DFT results

## amorphous InGaZnO4 of low density (5.53 g/cm³), O atom (neighbours Ga at 1.82 Å (which has 4 O), Zn at 2.02 Å (5 O), In at 2.08 Å (5 O); 2.38 Å from the defect) at an O vacancy (charge +2; the missing O was bonded to 1 In and 2 Ga; nearest metals In at 2.3 Å, Ga at 2.5 Å, Zn at 2.9 Å, Ga at 3.1 Å and Ga at 3.5 Å), 1 eV broadening, energy scale calibrated to ZnO's measured peak
r2SCAN with a full core hole results
remark: such values missed their lab check; a learned potential made the glass
rising-edge energy at 0.25 Mb in the O K-edge absorption spectrum: 531.80 eV
absorption-weighted mean photon energy ⟨E⟩ at the O K edge from 528 to 548 eV: 538.17 eV
O K-edge XAS peak position (1st of 2 peaks): 535.0 eV
position of the 2nd of 2 oxygen K-edge absorption peaks: 537.3 eV

## a-InGaZnO (In:Ga:Zn = 10:1:1), O atom (neighbours In at 2.07 Å (which has 5 O), In at 2.10 Å (6 O), In at 2.13 Å (6 O); 2.88 Å from the defect) at an O vacancy (charge 0; the missing O was bonded to 3 In; nearest metals In at 1.9 Å, In at 2.0 Å, In at 2.3 Å, In at 3.5 Å and In at 3.8 Å), broadening of 1 eV, energy axis shifted so the ZnO peak matches experiment
LAK with a full core hole on r2SCAN geometries results
remark: such values missed their lab check; a learned potential made the glass; it may ionize in a larger cell
rising-edge energy at 0.25 Mb in the O K-edge absorption spectrum: 530.84 eV
absorption-weighted mean photon energy ⟨E⟩ at the O K edge from 528 to 548 eV: 538.00 eV
O K-edge XAS peak position (1st of 2 peaks): 534.5 eV
position of the 2nd of 2 oxygen K-edge absorption peaks: 539.3 eV

## amorphous indium zinc oxide with an atomic In:Zn ratio of 1:1, mean spectrum of 8 random O atoms, pristine, quenched model 1, 1 eV broadening, energies calibrated against the measured ZnO peak
r2SCAN with half a core hole results
remark: such values missed their lab check; a learned potential made the glass
rising-edge energy at 0.25 Mb in the O K-edge absorption spectrum: 531.22 eV
absorption-weighted mean photon energy ⟨E⟩ at the O K edge from 528 to 548 eV: 538.50 eV
O K-edge XAS peak position (1st of 2 peaks): 533.6 eV
position of the 2nd of 2 oxygen K-edge absorption peaks: 538.1 eV